First-principles data

Au2ZnGa (space group No. 15); r2SCAN; width of the photon-energy range with hyperbolic dispersion 0.00 eV; average interband dielectric loss factor ε″ over the 800–2500 nm band 61
CaMg4Pd2 (space group No. 136); r2SCAN; width of the photon-energy range with hyperbolic dispersion 0.00 eV; average interband dielectric loss factor ε″ over the 800–2500 nm band 37
Y2MgAl3 (space group P63/mmc); r2SCAN; width of the photon-energy range with hyperbolic dispersion 0.00 eV; average interband dielectric loss factor ε″ over the 800–2500 nm band 32
Rh3CuZn4 (space group No. 139); r2SCAN; width of the photon-energy range with hyperbolic dispersion 0.00 eV; average interband dielectric loss factor ε″ over the 800–2500 nm band 27
SrLaPt2Ga2 (space group No. 164); r2SCAN; width of the photon-energy range with hyperbolic dispersion 0.00 eV; average interband dielectric loss factor ε″ over the 800–2500 nm band 35
Sr2Au4Al3Ge (space group No. 115); r2SCAN; width of the photon-energy range with hyperbolic dispersion 0.00 eV; average interband dielectric loss factor ε″ over the 800–2500 nm band 48
MoRu2 (space group No. 194); r2SCAN; width of the photon-energy range with hyperbolic dispersion 0.00 eV; average interband dielectric loss factor ε″ over the 800–2500 nm band 89
Mg3Zn7Ga2 (space group R-3m); r2SCAN; width of the photon-energy range with hyperbolic dispersion 0.00 eV; average interband dielectric loss factor ε″ over the 800–2500 nm band 89
BaLa4Al5 (space group P4/mmm); r2SCAN; width of the photon-energy range with hyperbolic dispersion 0.00 eV; average interband dielectric loss factor ε″ over the 800–2500 nm band 34
Y3Mg3Ag2Al (space group No. 189); r2SCAN; width of the photon-energy range with hyperbolic dispersion 0.00 eV; average interband dielectric loss factor ε″ over the 800–2500 nm band 35
Ru3Rh (space group No. 187); r2SCAN; width of the photon-energy range with hyperbolic dispersion 0.00 eV; average interband dielectric loss factor ε″ over the 800–2500 nm band 69
La3Zr7Ir4 (space group No. 12); r2SCAN; width of the photon-energy range with hyperbolic dispersion 0.00 eV; average interband dielectric loss factor ε″ over the 800–2500 nm band 46
La3Pd7Cu2 (space group R-3m); r2SCAN; width of the photon-energy range with hyperbolic dispersion 0.00 eV; average interband dielectric loss factor ε″ over the 800–2500 nm band 40
Y2Ni4GaSn3 (space group No. 115); r2SCAN; width of the photon-energy range with hyperbolic dispersion 0.00 eV; average interband dielectric loss factor ε″ over the 800–2500 nm band 28
Ca4LaIn5 (space group No. 123); r2SCAN; width of the photon-energy range with hyperbolic dispersion 0.00 eV; average interband dielectric loss factor ε″ over the 800–2500 nm band 24
La3Pt2Ga4 (space group No. 12); r2SCAN; width of the photon-energy range with hyperbolic dispersion 0.00 eV; average interband dielectric loss factor ε″ over the 800–2500 nm band 36
LaPdZn2Ga (space group No. 44); r2SCAN; width of the photon-energy range with hyperbolic dispersion 0.00 eV; average interband dielectric loss factor ε″ over the 800–2500 nm band 46
Sc4SnN3 (space group No. 194); r2SCAN; width of the photon-energy range with hyperbolic dispersion 0.00 eV; average interband dielectric loss factor ε″ over the 800–2500 nm band 27
Pd4Pt3In (space group C2/m); r2SCAN; width of the photon-energy range with hyperbolic dispersion 0.00 eV; average interband dielectric loss factor ε″ over the 800–2500 nm band 58
Zr6MnSi2 (space group No. 189); r2SCAN; width of the photon-energy range with hyperbolic dispersion 0.00 eV; average interband dielectric loss factor ε″ over the 800–2500 nm band 47
LaRh2Ir (space group No. 166); r2SCAN; width of the photon-energy range with hyperbolic dispersion 0.00 eV; average interband dielectric loss factor ε″ over the 800–2500 nm band 57
Mg5PdPt4 (space group P4/mmm); r2SCAN; width of the photon-energy range with hyperbolic dispersion 0.00 eV; average interband dielectric loss factor ε″ over the 800–2500 nm band 22
MnFePd4Ga2 (space group No. 123); r2SCAN; width of the photon-energy range with hyperbolic dispersion 0.00 eV; average interband dielectric loss factor ε″ over the 800–2500 nm band 21
Au8In2Bi (space group P-1); r2SCAN; width of the photon-energy range with hyperbolic dispersion 0.00 eV; average interband dielectric loss factor ε″ over the 800–2500 nm band 59